Compound  Symmetry  System  Functional  Remark  Result
hafnium nitride  Fm$\bar{3}$m  helium trapped by the nitrogen vacancy  RPBE on rescaled r2SCAN geometries  not checked against measurements  log10 of the vacancies per host atom needed to trap half of the He (100 °C) -10.7; log10 of the vacancies per host atom needed to trap half of the He (400 °C) -6.5; log10 of the vacancies per host atom needed to trap half of the He (800 °C) -4.5
the reaction SiF3CH3* → SiF2CH3* + F* on Si/Ti-terminated Ti5Si3(0001)  -  -  harmonic transition-state theory on optB88-vdW//rev-vdW-DF2  the same calculation in rev-vdW-DF2 missed its lab check on barriers; the program warned about an electronic state  log10 of the forward rate constant in s⁻¹ (200 °C) 12.4; log10 of the forward rate constant in s⁻¹ (300 °C) 12.4; log10 of the forward rate constant in s⁻¹ (400 °C) 12.4; log10 of the backward rate constant in s⁻¹ (300 °C, per site at unit coverages) -0.9; log10 of the reaction probability per collision from the gas (300 °C) 0.0
lone Au ad-atom on Al(110)  -  -  GGA-PBEsol  the same calculation in r2SCAN+rVV10 missed its lab check on metal adatoms  adsorption energy from the free atom (negative if bound) -4.622 eV
a single Ag adatom on Nb(100)  -  -  GGA-PBEsol  the same calculation in r2SCAN+rVV10 missed its lab check on barriers  hopping diffusion barrier in the easiest direction 0.557 eV
rutile tin dioxide  P4$_2$/mnm  Ca dopant on a Sn site (Ca$_\text{Sn}$), charge 0, spin 1, about C2v symmetry, nucleus: Sn with 6 O at 2.00 to 2.13 Å, 2.13 Å from the atom with the most spin, mean of 2 alike  DD-PBE0 on HSE06 geometries  the isotropic part lacks core polarization  isotropic ¹¹⁹Sn hyperfine coupling a 73.7 MHz; axial ¹¹⁹Sn hyperfine coupling b (A∥ = a + 2b) 2.57 MHz
β-silicon nitride  -  Hf–Si complex (Hf$_\text{Si}$–Si$_\text{N}$), charge +3, on the N site with 3 Si at 1.73 to 1.74 Å, atom: Hf with 6 N at 2.48 to 2.64 Å and 4 Si at 2.56 to 2.95 Å, part of the defect  HSE06 ΔSCF on r2SCAN geometries  such values missed their lab check, which had only other elements; the frozen core may make Hf's shifts 10 to 20% too large  core-level Hf 4f binding-energy shift (relative to Hf on Si's site at charge 0) 2.32 eV
Y in place of Hf at the 180° domain wall on (010) in polar orthorhombic (Pca21) HfO2  -  with the tetragonal pattern reversed and the polar layers in register, which is locally Pbca, at -2% biaxial strain across the polar axis, charge -1, defect at (0, 0, 0) of the non-polar parent's cell, one defect per 52 Å² of wall, wall moving with oxygen crossing the cation plane  HSE06 on r2SCAN+rVV10 geometries  not checked against measurements  barrier for the same area of wall without the defect 0.831 eV
dangling-bond center on nitrogen bonded to two silicon atoms in the interfacial region of SiO$_2$ on Si$_3$N$_4$  -  6.6 Å into the amorphous Si3N4 from interface 2, total charge 0, reaction: N-H → bare N + H on a nearby anion  RPBE  one path at one site in one model; not checked against measurements  forward barrier 1.44 eV; reverse barrier 0.17 eV; reaction energy (final less initial state) 1.27 eV